At the r2SCAN on HSE06 geometries level, a nearest-neighbor C_O–Fe_Ga pair in β-gallium sesquioxide (No. 12) (charge +1, spin 2, on the Ga site with 6 O at a mean 2.00 Å and the O site with 3 Ga at a mean 1.87 Å, about Cs symmetry, nucleus: Fe with 5 O at 1.93 to 2.10 Å and 1 C at 2.09 Å, part of the defect and with the most spin) (remark: transition-metal guests' couplings missed their lab check; may be spin-contaminated; the orbital term is left out, and may be large) shows an isotropic component of the ⁵⁷Fe A tensor of -20.4 MHz and a ⁵⁷Fe dipolar hyperfine parameter A_dip (A∥ = A_iso + 2A_dip) of -2.97 MHz.